Simulation summary

Crystal; Symmetry; Case; Method; net μ_spin per cell [μB]; Maximum local spin moment [μB]
AgCrTiS4; P2; Ta substituting for Ti (site 2 of 2), 1 in 4; PBEsol; 11; 2.526